1T-HfS2 (space group P-3m1), interstitial Ag, in the growth that favours it most, with chemical potentials relative to the elements of 0 eV for Ag / r²SCAN+rVV10 with HSE06 band edges + a hydrogenic model with r²SCAN's band mass (remark: a lower state may be missing; not checked against measurements) / E$_f$(q = 0, E$_F$ = E$_{VBM}$): 0.96 eV
ordered ZnSe$_{0.25}$S$_{0.75}$ (space group P-43m, #215), interstitial Si atom, an ordered alloy, in the growth that favours it most, with chemical potentials relative to the elements of 0 eV for Si / r²SCAN with HSE06 band edges (remark: a lower state may be missing; an unsure finite-size correction; the guest may have taken a host atom's site; not checked against measurements) / E$_f$(q = +4, E$_F$ = E$_{VBM}$): -0.61 eV
α-arsenic telluride (space group C2/m, #12), Se-for-Te substitution, on the 4i site with 3 As neighbours at a mean 2.80 Å, in the growth that favours it most, with chemical potentials relative to the elements of -0.23 eV for Se and -0.01 eV for Te / r²SCAN+rVV10 with HSE06 band edges (remark: not checked against measurements) / E$_f$(q = +2, E$_F$ = E$_{VBM}$): 0.50 eV / E$_f$(q = 0, E$_F$ = E$_{VBM}$): 0.09 eV
ordered Ga$_{0.5}$Al$_{0.5}$Sb (space group P-4m2, #115), Er-for-Al substitution, an ordered alloy, in the growth that favours it most, with chemical potentials relative to the elements of -2.23 eV for Er and -0.06 eV for Al / r²SCAN+rVV10 with HSE06 band edges (remark: the guest's 4f shell is frozen; not checked against measurements) / E$_f$(q = +2, E$_F$ = E$_{VBM}$): 2.89 eV / E$_f$(q = 0, E$_F$ = E$_{VBM}$): 2.16 eV / formation energy for E$_F$ in the middle of the band gap: 2.16 eV
Bi3SbTe6 (space group R-3m), interstitial Ar, an ordered alloy, in the growth that favours it most, with chemical potentials relative to the elements of 0 eV for Ar / r²SCAN+rVV10 with HSE06 band edges (remark: a lower state may be missing; not converged with the cell's size; not checked against measurements) / E$_f$(q = +4, E$_F$ = E$_{VBM}$): 2.06 eV / E$_f$(q = +3, E$_F$ = E$_{VBM}$): 2.44 eV / E$_f$(q = +2, E$_F$ = E$_{VBM}$): 2.34 eV / E$_f$(q = 0, E$_F$ = E$_{VBM}$): 1.86 eV / formation energy for E$_F$ in the middle of the band gap: 1.86 eV
rock-salt PbSe (space group Fm-3m), interstitial B, in the growth that favours it most, with chemical potentials relative to the elements of 0 eV for B / r²SCAN+rVV10 with HSE06 band edges (remark: a lower state may be missing; not checked against measurements) / E$_f$(q = +3, E$_F$ = E$_{VBM}$): 1.54 eV / E$_f$(q = +2, E$_F$ = E$_{VBM}$): 2.12 eV / E$_f$(q = +1, E$_F$ = E$_{VBM}$): 2.70 eV / formation energy for E$_F$ in the middle of the band gap: 2.62 eV
rhombohedral bismuth selenide (space group R-3m, #166), Ta-for-Bi substitution, in the growth that favours it most, with chemical potentials relative to the elements of -1.35 eV for Ta and 0 eV for Bi / r²SCAN+rVV10 with HSE06 band edges + a hydrogenic model with r²SCAN's band mass (remark: not checked against measurements) / E$_f$(q = +1, E$_F$ = E$_{VBM}$): 0.34 eV / E$_f$(q = 0, E$_F$ = E$_{VBM}$): 1.15 eV
ordered inverse spinel zinc orthostannate (space group P4$_1$22, #91), Er-for-Sn substitution, in the growth that favours it most, with chemical potentials relative to the elements of -8.26 eV for Er and -3.41 eV for Sn / r²SCAN with HSE06 band edges + a polaron self-interaction correction (remark: the guest's 4f shell is frozen; not checked against measurements) / E$_f$(q = 0, E$_F$ = E$_{VBM}$): 2.85 eV
stibnite antimony trisulfide, B-for-Sb substitution, on the 4c site with 6 S neighbours at a mean 2.84 Å, in the growth that favours it most, with chemical potentials relative to the elements of -0.54 eV for B and -0.14 eV for Sb / r²SCAN+rVV10 with HSE06 band edges (remark: a lower state may be missing; not checked against measurements) / E$_f$(q = -1, E$_F$ = E$_{VBM}$): 2.60 eV / E$_f$(q = -2, E$_F$ = E$_{VBM}$): 3.73 eV
wurtzite InN (space group P63mc), Mn on In's site, with chemical potentials relative to the elements of -1.12 eV for Mn and 0 eV for In / r²SCAN with HSE06 band edges (remark: an unsure finite-size correction; a lower state may be missing; not checked against measurements) / E$_f$(q = +4, E$_F$ = E$_{VBM}$): 0.16 eV
zirconia (ZrO$_2$) (space group Pca2$_1$, #29), interstitial Cl atom, with the pure elements as reservoirs / DFT-HSE06 (remark: a lower state may be missing; not checked against measurements) / E$_f$(q = -3, E$_F$ = E$_{VBM}$): 16.73 eV / E$_f$(q = -4, E$_F$ = E$_{VBM}$): 22.07 eV
HfO2 (space group Pca21), Co on Hf's site, in the growth that favours it most, with chemical potentials relative to the elements of -1.77 eV for Co and -9.15 eV for Hf / r²SCAN with HSE06 band edges (remark: an unsure finite-size correction; not checked against measurements) / E$_f$(q = -5, E$_F$ = E$_{VBM}$): 22.93 eV